Simulation summary

gaseous NbF4I / PBE0-D3(BJ) / closest Nb-F separation between the central atom and its ligands 1.835 Å / longest niobium-fluorine distance from centre to ligand 1.861 Å / d(Nb-I), centre to ligand 2.620 Å / IAO atomic charge at the Nb centre 1.91 e / central-atom Nb charge from Bader charge analysis 2.85 e